Computed values

B on Si's site in amorphous SiO2 was studied in hybrid DFT (HSE06) (remark: this method missed its lab check; a learned potential made the glass; HSE06 spreads holes too much in silica), where its 1σ site-to-site variation in the vertical trap level above EV, charge state change 0 to -1 equals 0.58 eV and its 1σ site-to-site variation in the vertical trap level above EV, charge state change -1 to 0 equals 0.05 eV.